Within DD-r²SCANH, PbBiSbO6 (space group P312) is found to have a calculated band gap of 2.36 eV.